Computed values

Calculations on SnGe$_{7}$SSe$_{7}$ [Pm] with HSE06@PBE yield a computed minimum direct band gap of 1.307 eV. With HSE06@PBE, we obtain for CaCN2 [R-3m] (+2.4% uniaxial strain along [11-20], other dimensions held) a computed minimum direct band gap of 5.414 eV. Calculations on PbSnO$_{2}$ [Cmc2$_{1}$] with r²SCAN+rVV10 yield a computed minimum direct band gap of 2.127 eV. With LDA, we obtain for Mo4SSe7 [P3m1] (-1.5% biaxial strain in the (0001) plane) a computed minimum direct band gap of 1.173 eV.